Computed values

non-crystalline InGaZnO4 formed by cooling at 3 kelvin per picosecond, Zn atom (neighbours O at 1.92, 1.96, 1.99 and 2.20 Å; H at 1.68 Å; nearest metal Ga at 2.99 Å; 1.68 Å from the defect) at interstitial H (charge 0; as H on metal; nearest metals Zn at 1.7 Å, Ga at 2.1 Å, Ga at 2.6 Å, In at 2.9 Å and In at 3.3 Å) by HSE06 on r2SCAN geometries (remark: a learned potential made the glass; the structure isn't a minimum in HSE06; the isotropic part lacks core polarization; this form is never the stable one in HSE06) => isotropic ⁶⁷Zn hyperfine coupling constant -62.1 MHz, principal ⁶⁷Zn hyperfine coupling constant of smallest magnitude -43.2 MHz, principal ⁶⁷Zn HFCC (middle in magnitude) -60.1 MHz, ⁶⁷Zn hyperfine tensor eigenvalue of greatest magnitude -82.9 MHz
Ti-doped Pbcn HfO2 (6.25 cat.% Ti), clamped to the polar phase's (111) plane at +1% biaxial strain, in its own lowest orientation, one quasi-random Hf30Ti2O64 cell by r2SCAN+rVV10 => average volume per cation 34.94 Å3, (σ_xx + σ_yy)/2 with z along the plane normal, tensile positive -0.3 GPa
2H-WS2 [P6_3/mmc, no. 194], antimony incorporated on the tungsten sublattice by HSE06 (remark: this method missed its lab check) => max. stable charge state q 0.00 e
α-cristobalite SiO2(101) with 4.9 single Si-OH groups per nm², reaction O-SiMe3* + Hf(NEtMe)4 → O-Hf(NEtMe)3* + SiMe3(NEtMe) (inhibitor's displacement; following O-H* + SiMe3(NMe2) → O-SiMe3* + HNMe2; the grafted Si is bonded to one O of the surface), 1.63 nm² cell by r2SCAN+rVV10 => zero-point vibrational energy (ZPVE) correction to the barrier height, measured from the adsorbed state -0.05 eV, ΔZPE of the transition state relative to the separated reactants -0.04 eV, ZPE(adsorbed state before reaction) − ZPE(separated reactants) 0.00 eV
gaseous SnF4(C2H4), name: (ethylene)tetrafluorotin by B2GP-PLYP-D3(BJ)//ωB97X-D3(BJ) (remark: not checked against measurements) => IE_v 11.89 eV, adiabatic ionization energy (AIE) with the cation as a loose complex of fragments 10.24 eV, electron affinity (vertical) 0.95 eV, electron affinity (adiabatic) 2.18 eV, VDE (anion) 3.74 eV
Mo substituting for Rh at the Σ5 (310)[001] symmetric tilt grain boundary in CsCl-type RhAl, one solute atom per 0.84 nm² by RPBE (remark: not checked against measurements) => Rice-Wang change in work of separation per solute atom, solute at its most stable site on either fracture surface (negative if embrittling) 0.83 eV
cubic BAs, hafnium incorporated on the boron sublattice, charge +1, Hf relaxed off the site, no free-carrier scattering, 1e20 defects/cm³ by HSE06 (partly with r2SCAN force constants) + T-matrix and Boltzmann transport (remark: the same calculation in r2SCAN missed its lab check on dopants that give free carriers; from a small supercell, whose images affect the defect strongly) => κ_L (300 K, boundary MFP 20 nm) 15.2 W m-1 K-1, κ_L (300 K, boundary MFP 100 nm) 30.3 W m-1 K-1, κ_L (300 K, boundary MFP 1000 nm) 45.2 W m-1 K-1
the gas-phase reaction Ir(MeCp)(C2H4)2 + NH3 → Ir(NH2)(C2H4)2 + MeCpH by CCSD(T)//PBE0-D3(BJ) (remark: not checked against measurements) => 298 K reaction enthalpy 225.1 kJ/mol
NH2/NH-terminated β-Si3N4(0001) (6.0 NH2/nm², 6.0 NH/nm²), etch step (*N)2(*NH)Sn(NH2) + HF(g) + H2O(g) → (*N)2(*NH)SnF + H2O(g) + NH3(g) (HF replacing NH2, with H2O as the proton's relay; Sn in place of the reacting Si atom), 1.50 nm² cell by HSE06-D3(BJ)//r2SCAN+rVV10 with a ωB97M-V cluster correction (remark: r2SCAN+rVV10 missed its lab check on barriers) => activation barrier (from an intermediate) 0.31 eV, transition-state energy relative to the separated reactants -0.77 eV, reverse energy barrier ΔE‡ relative to an intermediate 0.77 eV, overall barrier height (greatest energy of any state above any preceding one, desorption steps included) 0.96 eV
amorphous Al2O3 with 7.2 OH groups/nm², Cl atom (in Cl3Hf; bonded to Hf; Cl-Hf 2.42 Å) of the adsorbed product of the step O-H* + HfCl4 → O-HfCl3* + HCl, coverage 0.90 per nm² by PBEsol ΔSCF on r2SCAN+rVV10 geometries (remark: not checked against measurements; one small patch, and a learned potential made the glass; the surface is metastable, as it has a lower form; the product may have lower forms) => Cl 2p3/2 core-level shift (CLS) from the line of Cl bound to Hf in gas-phase HfCl4 -2.45 eV
the reaction TiCl4* + AlH2* → AlH2Cl* + TiCl3* on Al-terminated γ-TiAl(110) by harmonic transition-state theory on optB88-vdW//rev-vdW-DF2 (remark: the same calculation in rev-vdW-DF2 missed its lab check on barriers; a bond is so stretched that an adsorbate may be little more than its pieces) => log10 k_b (s⁻¹ per site, unit coverages) at 300 °C 9.1
cubic La5Ru3Al2 [I2_13, no. 199], r2SCAN structure by LAK => ρ₀ × λ, isotropic constant electron mean free path 30.7 ×10⁻¹⁶ Ω m²
gas-phase reaction Cu(OAc) → Cu + OAc by a collision-limit estimate on r2SCAN-D4//PBE0-D3(BJ) (remark: not checked against measurements) => upper limit of log10 k∞ (k∞ in s⁻¹) at 200 °C -17.7, upper limit of log10 k∞ (k∞ in s⁻¹) at 300 °C -11.7, upper limit of log10 k∞ (k∞ in s⁻¹) at 400 °C -7.6
Sc-site Al at the coincidence interface of Al3Sc(111) on O-terminated α-quartz SiO2(0001), substituting on the most compressed Sc site, one antisite atom per 0.87 nm², matched at 3:4 surface cells, rotated by 30°, SiO2 strained by 1.7% and 1.7% by r²SCAN (remark: not checked against measurements; an idealized interface, with no sites tried inside the SiO2; the partner has distorted; a lower structure may exist; the antisite atom relaxes over 1 Å off that site) => segregation energy from substitutional solution in the Al3Sc bulk (negative when the solute is bound) -1.11 eV
orthorhombic Ru2Si [Pnma, no. 62], silicon monovacancy by r2SCAN + defect scattering theory (remark: not checked against measurements) => orientationally averaged specific residual resistivity (dilute limit) 36.0 μΩ cm per at.%, dilute-limit defect resistivity per at.% for current along a 43.6 μΩ cm per at.%, b-axis residual resistivity per atomic percent in the dilute limit 21.5 μΩ cm per at.%, c-axis residual resistivity per atomic percent in the dilute limit 42.8 μΩ cm per at.%
a shorted capacitor of tetragonal (P4mm) BaTiO3 (001) between Ni-ended NiAl(001) electrodes, 17 cation planes thick, ending in BaO, CsCl-type NiAl strained to fit the film, abrupt single-domain model by PBEsol with a finer k-mesh on r2SCAN+rVV10 geometries (remark: the same calculation in r2SCAN+rVV10 missed its lab check; includes any change in the interface's bonding) => n-type SBH difference between polarization states (away from minus toward the electrode) 0.19 eV
ClCO + Cl⁺ + 2e⁻ channel in the electron ionization of gas-phase COCl2 by PBE0-D3(BJ)//ωB97X-D3(BJ) (remark: not checked against measurements) => minimum energy thermochemically required for the reaction at 0 K 16.29 eV
InCl(PH3) → InCl + PH3 (gas phase) by PBE0-D3(BJ)//ωB97X-D3(BJ) (remark: not checked against measurements) => dissociation energy at 0 K 0.22 eV
dissociative electron attachment to gas-phase SbClBr yielding SbBr⁻ + Cl by CCSD(T)//ωB97X-D3(BJ) (remark: not checked against measurements) => minimum energy thermochemically required for the reaction at 0 K 1.53 eV
cubic CoAl [Pm-3m, no. 221], free-standing (110) slab, 0.8 nm thick,, 4 atomic layers, with 8.9 F atoms/nm² adsorbed in an ordered layer on the top face, 300 K, current along [1-10] by r2SCAN on rescaled PBEsol geometries (remark: not checked against measurements) => ballistic conductance per unit width G/W 5.15 G₀/nm, ballistic Landauer conductance per cross-sectional area G/A 0.500 ×10¹⁵ S/m², ballistic conductance per area normalized to the bulk value 1.32, relative conductivity σ/σ_bulk (constant-τ approximation, same τ for both) 0.581, ballistic conductance relative to the clean film along the same crystal direction 0.844
4H-SiC [P63mc], As on Si's site next to a vacancy of Si, 4H polytype, charge -1, spin 1, on the quasi-cubic site of Si and the quasi-cubic site of Si, about C1 symmetry, nucleus: As with 4 C at 1.82 to 1.95 Å, part of the defect, 4.88 Å from the atom with the most spin by HSE06 (remark: the isotropic part lacks core polarization; in a test radical the isotropic part was over 25% off the all-electron value) => smallest-magnitude principal value of the ⁷⁵As hyperfine tensor -0.47 MHz, ⁷⁵As hyperfine principal component A_2 (ordered by magnitude) -1.26 MHz, arsenic-75 hyperfine tensor eigenvalue with the largest absolute value -1.45 MHz
free-standing wurtzite (P6_3mc) AlN(0001) slab with 6 cation layers, 2×2 cell, with 3 × (NH2⁻ added on the positive face and H⁺ added on the negative face) per 33 Å² cell by r2SCAN+rVV10 (remark: not checked against measurements; sensitive to the arrangement of H; the k-mesh can miss a band edge) => ionisation potential at the positive polar surface 4.90 eV, VBM depth below the vacuum level of the negative polar face 3.34 eV, electron affinity of the positive polar surface 2.34 eV, electron affinity of the negative polar surface 0.78 eV, calculated E_g (counting any surface states) 2.56 eV
the (10-11)[1-210] symmetric tilt grain boundary in hcp Hf by r²SCAN => distance from the centre of the largest interstitial void to the nearest atomic nucleus 2.23 angstrom
vapor-phase conversion of NbBr5 and SiCl3 into NbBr4 and SiBrCl3 by an abstraction mechanism by CCSD(T)//ωB97X-D3(BJ) (remark: the same calculation in ωB97M-V missed its lab check on transition metals' reaction enthalpies) => ΔH_r(T = 298 K) -177.9 kJ/mol